Computed values

DFT-HSE06 run on monoclinic gallium sesquioxide, Hg_Ga, charge 0, spin 1/2, on the Ga site with 6 O at a mean 2.00 Å, about C1 symmetry, nucleus: Ga with 6 O at 1.92 to 2.10 Å, 3.19 Å from the atom with the most spin (remark: the isotropic part lacks core polarization) finished: A_iso(⁶⁹Ga) = -30.4 MHz, dipolar hyperfine coupling T(⁶⁹Ga) (A∥ = A_iso + 2T) = -0.18 MHz
PBEsol on HSE06 geometries run on hexagonal gallium mononitride, Be_Ga, charge 0, spin 1/2, about C3v symmetry, nucleus: Ga with 4 N at 1.94 to 1.95 Å, 4.37 Å from the atom with the most spin, mean of 6 alike (remark: the isotropic part lacks core polarization) finished: A_iso(⁶⁹Ga) = -8.05 MHz, dipolar hyperfine coupling T(⁶⁹Ga) (A∥ = A_iso + 2T) = 0.93 MHz